DFT results

F-terminated amorphous Al2O3 (7.2 F nm⁻²), surface Al atom (bonded to 2 F and 3 O; 1.6 Å below the adsorbate-free surface's top heavy atom; one of 2 alike) beside reacted BCl3 (split into BCl2 (on O) and Cl (on Al)), surface coverage 0.90 nm⁻² by r²SCAN+rVV10 (remark: one small patch, and a learned potential made the glass; the surface is metastable, as it has a lower form; other products may be lower) → Al-F bond length (min) 1.82 Å, maximum bond distance r_max(Al–F) 1.90 Å, Al-O bond length (min) 1.83 Å, maximum bond distance r_max(Al–O) 1.86 Å